According to DFT (PBEsol), the (1 0 0) facet of AlIn2NP2 (Imm2, #44) (film 9.4 angstroms in thickness) has a surface energy γ of 0.59 J m-2.
According to r2SCAN meta-GGA, the (1 1 1) facet of Ti3Sb (Pm-3m, #221) (film 7.1 angstroms in thickness) has a surface energy γ of 1.45 J m-2.
At the GAM level, the (010) surface of SrRh2Ga2 (Fddd) (10.5 Å film) shows a surface energy γ of 1.05 J m-2.
According to r²SCAN+SOC, the (11-20) facet of MoTa2Ti6 (P-3, #147) (film 3.9 angstroms in thickness) (remark: doubtful: it includes the strain energy of another functional's geometry) has a surface energy γ of 2.15 J m-2.
At the DFT-LDA level, the (100) surface of Hg3ZnSe4 (I-42m) (12.0 Å film) (remark: doubtful: it includes the strain energy of another functional's geometry) shows a surface energy γ of 0.76 J m-2.
According to r2SCAN meta-GGA, the (100) surface of BaMgY2O5 (Immm) (7.5 Å film) has a surface energy γ of 1.30 J m-2.
According to DFT (PBEsol), the (110) surface of Ca2Pd2Au3 (C2/m) (12.0 Å film) has a surface energy γ of 1.17 J m-2.
According to r2SCAN meta-GGA, the (0 1 0) facet of Ba2CN2Br2 (C2/m, #12) (film 11.5 angstroms in thickness) has a surface energy γ of 0.36 J m-2.
According to HSE06 hybrid DFT, the (11-20) surface of InAlPSb (P3m1) (8.5 Å film) has a surface energy γ of 0.40 J m-2.
According to CHGNet 0.3.0 (machine-learned potential), the (110) surface of Cu2O3 (Fdd2) (14.9 Å film) has a surface energy γ of 0.71 J m-2.
At the MS0 level, the (10-11) facet of LaMg2As2 (P-3m1, #164) (film 10.0 angstroms in thickness) (remark: doubtful: it includes the strain energy of another functional's geometry) shows a surface energy γ of 0.99 J m-2.
At the SevenNet-l3i5 (machine-learned potential) level, the (1 1 0) facet of MoTaN (P4/nmm, #129) (film 10.8 angstroms in thickness) shows a surface energy γ of 2.26 J m-2.
At the DFT (PBEsol) level, the (1 0 0) facet of AgAuPdSc (I-4m2, #119) (film 8.0 angstroms in thickness) shows a surface energy γ of 1.62 J m-2.
According to SevenNet-0 (machine-learned potential), the (010) surface of TiNiCu2 (P21/m) (7.5 Å film) has a surface energy γ of 1.45 J m-2.
According to HSE06 hybrid DFT, the (11-20) facet of ordered CdS0.4Se0.6 (R3m, #160) (film 8.5 angstroms in thickness) has a surface energy γ of 0.32 J m-2.
According to r²SCAN+SOC, the (1 0 1) facet of AlRu2Sc3 (P4/mmm, #123) (film 12.3 angstroms in thickness) has a surface energy γ of 2.09 J m-2.
According to rev-vdW-DF2, the (0 1 0) facet of Ag2GeS3 (Cc, #9) (film 18.1 angstroms in thickness) (remark: doubtful: it includes the strain energy of another functional's geometry) has a surface energy γ of 0.46 J m-2.
According to MACE-MPA-0 (machine-learned potential), the (0 0 1) facet of Hf2MgO5 (Cmcm, #63) (film 5.2 angstroms in thickness) has a surface energy γ of 1.67 J m-2.
At the PET-OMAD-S (machine-learned potential) level, the (0 0 1) facet of MoZr2Ge6 (C222, #21) (film 13.7 angstroms in thickness) shows a surface energy γ of 1.51 J m-2.
According to PET-OMAD-S (machine-learned potential), the (1 0 0) facet of CuHfGe2 (P4/nmm, #129) (film 7.5 angstroms in thickness) has a surface energy γ of 1.75 J m-2.
At the HSE06 hybrid DFT level, the (1 0 0) facet of In4CuPd (I422, #97) (film 9.9 angstroms in thickness) (remark: doubtful: it includes the strain energy of another functional's geometry) shows a surface energy γ of 0.78 J m-2.
At the HSE06 hybrid DFT level, the (010) surface of Pd2NiTe2 (Ibam) (11.3 Å film) (remark: doubtful: it includes the strain energy of another functional's geometry) shows a surface energy γ of 0.16 J m-2.
According to r2SCAN meta-GGA, the (1 1 0) facet of Al2Ag5 (I4/mmm, #139) (film 4.3 angstroms in thickness) has a surface energy γ of 1.04 J m-2.
According to PET-OMAD-S (machine-learned potential), the (1 0 0) facet of TlSe-type InKS2 (film 15.4 angstroms in thickness) has a surface energy γ of 0.20 J m-2.
According to r2SCAN meta-GGA, the (11-20) facet of Cd2Mg2KAs3 (R-3m, #166) (film 4.4 angstroms in thickness) has a surface energy γ of 0.49 J m-2.
According to vdW-DF-cx, the (110) surface of LiMoOsAl (F-43m) (6.4 Å film) (remark: doubtful: it includes the strain energy of another functional's geometry) has a surface energy γ of 2.72 J m-2.
According to AM05, the (10-10) facet of Rh2MoTi3 (P-3m1, #164) (film 11.3 angstroms in thickness) (remark: doubtful: it includes the strain energy of another functional's geometry) has a surface energy γ of 2.89 J m-2.
According to r2SCAN meta-GGA, the (1 0 0) facet of CuEuOSe (P4/nmm, #129) (film 5.9 angstroms in thickness) has a surface energy γ of 0.82 J m-2.
At the DFT (PBEsol) level, the (001) surface of BaAg2HfSe4 (I222) (8.5 Å film) shows a surface energy γ of 0.24 J m-2.
At the PET-MAD-S 1.6 (machine-learned potential) level, the (0 0 1) facet of GaPd6Ca2 (C2/m, #12) (film 11.7 angstroms in thickness) shows a surface energy γ of 1.09 J m-2.
According to r2SCAN meta-GGA, the (110) surface of Au5Cu (P4/mmm) (6.1 Å film) has a surface energy γ of 1.16 J m-2.
According to HSE06 hybrid DFT, the (10-10) facet of Al3Cu2PtZr3 (P-62m, #189) (film 22.7 angstroms in thickness) (remark: doubtful: it includes the strain energy of another functional's geometry) has a surface energy γ of 2.18 J m-2.